{"compound": "rhombohedral MgHfF6", "space_group": "R-3", "method": "r²SCAN", "Raman scattering efficiency of the strongest peak above 50 cm⁻¹ [10⁻⁹ per cm and steradian]": 12.1, "differential Raman cross-section per unit volume summed over all non-LO lines above 50 cm⁻¹ [10⁻⁹ per cm and steradian]": 40.7, "strongest-peak-to-total Raman area ratio A_peak/A_total [%]": 30, "maximum zone-center phonon frequency without the nonanalytic correction [cm^-1]": 659}
{"compound": "tetragonal BeCdSi2P4", "space_group": "I-4", "method": "r²SCAN", "Raman scattering efficiency of the strongest peak above 50 cm⁻¹ [10⁻⁹ per cm and steradian]": 1261.7, "differential Raman cross-section per unit volume summed over all non-LO lines above 50 cm⁻¹ [10⁻⁹ per cm and steradian]": 4177.4, "strongest-peak-to-total Raman area ratio A_peak/A_total [%]": 30}
{"compound": "monoclinic K3TbCl6", "space_group": "P21/c", "method": "r²SCAN", "Raman scattering efficiency of the strongest peak above 50 cm⁻¹ [10⁻⁹ per cm and steradian]": 18.7, "differential Raman cross-section per unit volume summed over all non-LO lines above 50 cm⁻¹ [10⁻⁹ per cm and steradian]": 93.9, "strongest-peak-to-total Raman area ratio A_peak/A_total [%]": 20, "maximum zone-center phonon frequency without the nonanalytic correction [cm^-1]": 267}
{"compound": "orthorhombic SrBiO2Cl", "space_group": "Cmcm", "method": "r²SCAN+rVV10", "Raman scattering efficiency of the strongest peak above 50 cm⁻¹ [10⁻⁹ per cm and steradian]": 192.2, "differential Raman cross-section per unit volume summed over all non-LO lines above 50 cm⁻¹ [10⁻⁹ per cm and steradian]": 683.6, "strongest-peak-to-total Raman area ratio A_peak/A_total [%]": 28, "maximum zone-center phonon frequency without the nonanalytic correction [cm^-1]": 576}
{"compound": "rhombohedral MgZr(BO3)2", "space_group": "R-3", "method": "r²SCAN", "Raman scattering efficiency of the strongest peak above 50 cm⁻¹ [10⁻⁹ per cm and steradian]": 66.5, "differential Raman cross-section per unit volume summed over all non-LO lines above 50 cm⁻¹ [10⁻⁹ per cm and steradian]": 209.6, "strongest-peak-to-total Raman area ratio A_peak/A_total [%]": 32, "maximum zone-center phonon frequency without the nonanalytic correction [cm^-1]": 1240}